First-principles data

compound & symmetry & case & theory & remark & Mo-Ga bond length (4 nearest Ga atoms) [angstrom] & radial force constant k$_r$ between Mo and each of its 4 nearest Ga neighbours [eV/Å²] & Mo-As bond length (6 nearest As atoms) [angstrom] & radial force constant k$_r$ between Mo and each of its 6 nearest As neighbours [eV/Å²] \\
\hline
zinc-blende GaAs & F$\bar{4}$3m, No. 216 & interstitial molybdenum, uncharged & HSE06 hybrid DFT & from a small supercell, whose images affect the defect strongly & 2.56 & 4.9 & 2.85 & 2.8 \\